{"compound": "SiO2 on relaxed Si0.75Ge0.25(001)", "system": "O atom (bonded to 2 Si at 1.59 to 1.66 Å with an angle of 132°; 3.4 Å from the defect's centre; 1.3 Å into the amorphous SiO2 from the interface) at a Ge dangling bond (backed by three Si) (charge -1; 0.4 Å into the Si0.75Ge0.25 from the interface) in a stack", "method": "HSE06 ΔSCF", "remark": "atoms' shifts narrowly missed their lab check; one small model of the interface; the alloy is an ordered stand-in", "core-level O 1s binding-energy shift (relative to the mean line inside the amorphous SiO2 without the defect) [eV]": -1.66}
{"compound": "m-phase HfO2(001) on an amorphous SiO2 layer", "system": "O atom (bonded to 1 Si at 1.71 Å and 2 Hf at 2.11 to 2.17 Å; 3.4 Å from the defect's centre; at the interface) at interstitial H (charge +1; 1.5 Å into the amorphous SiO2 from the interface) in a stack", "method": "PBEsol ΔSCF on HSE06 geometries", "remark": "atoms' shifts narrowly missed their lab check; one small model of the interface", "core-level O 1s binding-energy shift (relative to the same atom without the defect) [eV]": 0.18, "initial-state part of the O 1s shift (relative to the same atom without the defect) [eV]": 0.22, "final-state (screening) part of the O 1s shift (relative to the same atom without the defect) [eV]": -0.04}
{"compound": "amorphous In-Ga-Zn oxide (In:Ga:Zn = 2:1:3)", "system": "O atom (neighbours Zn at 1.87 Å (which has 3 O), Zn at 1.98 Å (4 O), Zn at 2.04 Å (4 O), Zn at 2.07 Å (5 O); 2.93 Å from the defect) at an O vacancy (charge +2; the missing O was bonded to 2 Ga and 1 Zn; nearest metals Ga at 1.4 Å, Zn at 2.2 Å, Ga at 2.5 Å, Zn at 2.7 Å and Zn at 2.8 Å)", "method": "r2SCAN ΔSCF", "remark": "not checked against measurements; a learned potential made the glass; includes a lasting rearrangement of the glass; without the cell's charged background, about 0.2 eV higher per unit of positive charge", "core-level O 1s binding-energy shift (relative to its element's mean in the defect-free film) [eV]": 0.68}
{"compound": "bixbyite In2O3", "space_group": "Ia-3", "system": "Mg on In's site next to Mg on In's site, charge 0, on the In site with 6 O at 2.13 to 2.23 Å, atom: O with 1 O at 1.52 Å, 1 Mg at 2.06 Å and 2 In at 2.38 to 2.39 Å, 2.1 Å from the defect", "method": "HSE06 ΔSCF on r2SCAN geometries", "remark": "such values missed their lab check", "core-level O 1s binding-energy shift (relative to the perfect crystal) [eV]": 2.20}
{"compound": "SiO2/GaN (polar faces)", "system": "O atom (bonded to 2 Si at 1.63 Å with an angle of 139°; 2.1 Å from the defect's centre; 4.7 Å into the amorphous SiO2 from the interface at the N face (000-1) of GaN) at an O vacancy (charge 0; 4.1 Å into the amorphous SiO2 from the interface at the N face (000-1) of GaN) in a stack", "method": "r2SCAN ΔSCF on HSE06 geometries", "remark": "atoms' shifts narrowly missed their lab check; one small model of the interface", "core-level O 1s binding-energy shift (relative to the same atom without the defect) [eV]": -0.16}
{"compound": "o-Hf0.5Zr0.5O2(100)/a-SiO2 heterostructure", "system": "O atom (bonded to 1 O at 1.45 Å, 1 Al at 1.98 Å and 1 Zr at 2.07 Å; bonded to the added Al; 1.6 Å into the orthorhombic Hf0.5Zr0.5O2 from the interface) at an O vacancy with 2 Al in place of Hf and Zr beside it (charge +2; 1.2 Å into the orthorhombic Hf0.5Zr0.5O2 from the interface) in a stack", "method": "r2SCAN ΔSCF on HSE06 geometries", "remark": "atoms' shifts narrowly missed their lab check; one small model of the interface; the alloy is an ordered stand-in; a final state kept from drawing electrons into an empty level", "core-level O 1s binding-energy shift (relative to the mean line inside the orthorhombic Hf0.5Zr0.5O2 without the defect) [eV]": 2.90}
{"compound": "amorphous In-Zn-O with In:Zn = 2:1", "system": "O atom (of a hydroxyl; neighbours In at 2.19 Å (which has 6 O), In at 2.22 Å (6 O), In at 2.25 Å (6 O); H at 1.012 Å; 1.01 Å from the defect) at interstitial H (charge +1; as a hydroxyl; nearest metals In at 2.6 Å, In at 2.7 Å, In at 2.8 Å, In at 2.9 Å and In at 3.0 Å)", "method": "r2SCAN ΔSCF", "remark": "a learned potential made the glass; without the cell's charged background, about 0.2 eV higher per unit of positive charge", "core-level O 1s binding-energy shift (relative to its element's mean in the defect-free film) [eV]": 1.22}
{"compound": "La2O3(0001) (hexagonal phase, clean surface)", "system": "O atom (bonded to H and C, and to La of the surface; donating an H bond to O) of intact adsorbed hexafluoroacetylacetone (enol), coverage 0.83 per nm²", "method": "r2SCAN ΔSCF on r2SCAN+rVV10 geometries", "remark": "its lab check passed, but had no case like this; the substrate's O line converged slowly; a little less sure, as it converged slowly", "core-level O 1s binding-energy shift (relative to the substrate's own line) [eV]": 4.19, "final-state (screening) part of the O 1s shift (relative to the substrate's own line) [eV]": 1.77}
{"compound": "α-Al2O3", "system": "complex formed by a Zr-on-Al substitution and a Ga-on-Al substitution (Zr_Al–Ga_Al), charge +1, atom: O with 2 Al at 1.87 to 1.88 Å, 1 Ga at 2.10 Å and 1 Zr at 2.14 Å, 2.1 Å from the defect", "method": "r2SCAN ΔSCF", "remark": "such values missed their lab check", "core-level O 1s binding-energy shift (relative to the perfect crystal) [eV]": 0.26, "initial-state part of the O 1s shift (relative to the perfect crystal) [eV]": 0.68, "final-state (screening) part of the O 1s shift (relative to the perfect crystal) [eV]": -0.42}
{"compound": "uncovered (111) face of iridium", "system": "O atom (bonded to 3 Ir of the surface) of the adsorbed product of the step RuO4 → RuO3* + O*, coverage 0.98 per nm²", "method": "RPBE ΔSCF on r2SCAN+rVV10 geometries", "remark": "not checked against measurements; the product may have lower forms", "core-level O 1s binding-energy shift (relative to O bonded to Ru in gaseous RuO4, after adding the adsorbate-free surface's work function) [eV]": -3.57}
{"compound": "amorphous Ga-Zn-O with Ga:Zn = 1:2", "system": "O atom (neighbours Ga at 1.85 Å (which has 4 O), Zn at 1.94 Å (4 O), Zn at 1.94 Å (4 O), Zn at 2.32 Å (3 O); 2.58 Å from the defect) at an O vacancy holding one H (charge -1; as H on metal; the missing O was bonded to 1 Ga and 2 Zn; nearest metals Zn at 1.5 Å, Ga at 1.6 Å, Zn at 1.9 Å, Ga at 3.2 Å and Zn at 3.2 Å)", "method": "LAK ΔSCF on r2SCAN geometries", "remark": "not checked against measurements; a learned potential made the glass; metals trap two of the electrons, and in HSE06 such forms are almost never as stable as charge +1; without the cell's charged background, about 0.2 eV higher per unit of positive charge", "core-level O 1s binding-energy shift (relative to its element's mean in the defect-free film) [eV]": -0.10}
{"compound": "RuAl(110) (clean surface)", "system": "O atom (bonded to H and C, and to Ru of the surface) of intact adsorbed phenol, coverage 1.00 per nm²", "method": "RPBE ΔSCF on r2SCAN+rVV10 geometries", "remark": "not checked against measurements", "core-level O 1s binding-energy shift (relative to O bonded to H and C in gaseous phenol, after adding the adsorbate-free surface's work function) [eV]": -1.27}